Simulation summary

r²SCAN with spin–orbit coupling + Boltzmann transport with a constant relaxation time run on Heusler GaTaNi₂, r2SCAN-optimized geometry (remark: the same calculation in r2SCAN missed its lab check on Hall coefficients for a constant mean free path; the lattice has imaginary phonons at 295 K in one or more functionals) finished: ordinary R_H (295 K, B → 0) = 1.57 ×10⁻¹⁰ m³/C
r²SCAN+rVV10 run on clean (100) surface of TiN, O atom (bonded to C, and to Ti of the surface; O-C 1.24 Å, O-surface Ti 2.10 Å) of intact adsorbed W(CO)6, surface coverage 0.86 nm⁻² finished: perpendicular height above the outermost heavy atom of the adsorbate-free substrate = 2.0 Å
LAK + Boltzmann transport with a constant relaxation time run on cubic AlAu₂Hf₃ in Fd3̄m, r2SCAN-optimized geometry (remark: the same calculation in r2SCAN missed its lab check on Hall coefficients for a constant mean free path) finished: ordinary R_H (295 K, B → 0) = 1.43 ×10⁻¹⁰ m³/C
rev-vdW-DF2 run on SiHCl₂* on Mo(111) (remark: some starts fell apart, so it may be short-lived) finished: nearest surface Mo distance from adsorbate Cl = 2.70 Å, nearest surface Mo distance from adsorbate Si = 2.35 Å, nearest surface Mo distance from adsorbate H = 2.07 Å, adsorbate Cl–Si bond length = 2.19 Å, adsorbate Si–H bond length = 1.60 Å
r2SCAN run on non-crystalline In–Ga–Zn oxide with [In]:[Ga]:[Zn] = 3:1:2, O atom (bonded to 3 In; to 3 In and 1 Ga without the defect; 2.76 Å from the defect) at interstitial H (charge +1; as a hydroxyl; nearest metals In at 2.6 Å, In at 2.6 Å, In at 2.7 Å, Ga at 2.8 Å and Ga at 2.9 Å) (remark: such values missed their lab check; a learned potential made the glass) finished: C_Q(¹⁷O) = 3.52 MHz, η_Q = 0.09
TASK run on AuIn2 in Fm-3m (remark: not checked against measurements) finished: ballistic conductance per unit area across the (001) plane = 0.665 ×10¹⁵ S/m², ballistic conductance per unit area across the (110) plane = 0.666 ×10¹⁵ S/m², ballistic conductance per unit area across the (111) plane = 0.689 ×10¹⁵ S/m², ballistic conductance per area, mean over all planes = 0.674 ×10¹⁵ S/m²
r²SCAN+rVV10 run on polar orthorhombic (Pca21) ZrO2 with Fe on 12.5% of the cation sites and compensating vacancies on 3.12% of the O sites, stress-free, one quasi-random Zr28Fe4O62 cell finished: average clamped static dielectric constant = 27.9, static relative permittivity ε_r along the long axis a at constant strain = 22.1, clamped static relative permittivity along b = 27.8, clamped static relative permittivity along the polar axis c = 33.7
scalar-relativistic PBE0 run on fluorine–iridium neutral-atom pair in isolation, state: lowest found, energy reference: free atoms (remark: not checked against measurements) finished: pair interaction energy at an interatomic distance of 0.2 Å = 10768.5 eV, pair interaction energy at an interatomic distance of 0.25 Å = 6639.2 eV, pair interaction energy at an interatomic distance of 0.3 Å = 4273.2 eV, pair interaction energy at an interatomic distance of 0.35 Å = 2845.7 eV, pair interaction energy at an interatomic distance of 0.4 Å = 1970.5 eV, pair interaction energy at an interatomic distance of 0.45 Å = 1406.5 eV
rev-vdW-DF2 with HSE06 band edges run on rhombohedral GaInZnO₄ in R3m, Pb substituting for Ga, μ_i = μ_i(pure element) for every species (remark: not checked against measurements) finished: defect formation energy with E_F halfway between the VBM and CBM = 3.25 eV, ground-state defect charge for E_F − E_V = E_g/2 = 1 e
rev-vdW-DF2 run on ring-closed C(C(C)(CH₃))CHCHC(CH)CHCH adsorbed on ruthenium (101̄1) finished: nearest surface Ru distance from adsorbate C = 2.03 Å, longest C-C bond length in the adsorbate = 1.51 Å
HSE06 ΔSCF on r²SCAN geometries run on zinc-blende BN, Cu substituting for B, charge -2, atom: B with 4 N at 1.48 to 1.59 Å, 2.6 Å from the defect (remark: such values missed their lab check, which had only other elements) finished: B 1s binding energy shift with respect to the pristine bulk = -1.51 eV
r²SCAN+rVV10 run on wz-ZnO with Ti and compensating vacancies on 2.08% and 2.08% of the cation lattice sites, respectively, no applied stress, one SQS realization with cell contents Zn₄₆TiO₄₈ (remark: not checked against measurements) finished: electromechanical coupling coefficient k_t² = 8.6 %
RPBE//rev-vdW-DF2 run on surface reaction H₂* + Cl* → HCl* + H* on the Al/Co-terminated CoAl(110) surface (remark: only an estimate, as no saddle converged) finished: E_act vs. separately adsorbed reactants = 1.45 eV
transition-state theory on optB88-vdW//r²SCAN+rVV10 run on bare W(110), benzenethiol adsorbed, 1.13 nm² cell (remark: not checked against measurements) finished: activation energy for molecular desorption from the Arrhenius equation at 250 °C = 2.99 eV, base-10 logarithm of the rate constant for desorption of the intact molecule in s⁻¹ at 150 °C = -15.5, base-10 logarithm of the rate constant for desorption of the intact molecule in s⁻¹ at 250 °C = -8.7, base-10 logarithm of the rate constant for desorption of the intact molecule in s⁻¹ at 350 °C = -4.1, base-10 logarithm of the rate constant for desorption of the intact molecule in s⁻¹ at 450 °C = -0.8
optB88-vdW//r²SCAN+rVV10 run on amorphous SiO₂ surface with an OH density of 4.1 nm⁻², inhibitor layer of 3-hexyne (bound by hexyne + H* → C6H11*), 1.45 nm² periodic slab model (remark: r2SCAN+rVV10 missed its lab check on layers' densities and losses; one patch of a glass that a learned potential made; the slab has a lower form; this layer may not form) finished: ΔE_rxn per added molecule, 0 → 0.7 nm⁻² = -1.79 eV, ΔE_rxn per added molecule, 0.7 → 1.4 nm⁻² = -1.60 eV, ΔE_rxn per added molecule, 1.4 → 2.1 nm⁻² = -1.64 eV, ΔE_rxn per added molecule, 2.1 → 2.8 nm⁻² = -1.54 eV, ΔE_rxn per added molecule, 2.8 → 3.4 nm⁻² = -1.35 eV, ΔE_rxn per added molecule, 3.4 → 4.1 nm⁻² = -0.43 eV
r2SCAN run on InAs:Ge (F-43m, [Ge] = 1.1×10²¹ cm⁻³, 6.25% of the In sublattice), periodic doping, neutral charge state, lattice vectors held at pristine r2SCAN+rVV10 values, SOC off (remark: not checked against measurements; the doped cell's gap is inverted) finished: energy shift of the top of the valence band on doping, with the cores of the host atoms lined up = -0.068 eV, remaining spectral weight at the top of the valence band = 98 %, Ge share of the VB edge = 0.7 %, host-core-aligned shift of the conduction band minimum (CBM) with doping = -0.268 eV, CBM spectral weight = 91 %, germanium character of the conduction band edge = 5.2 %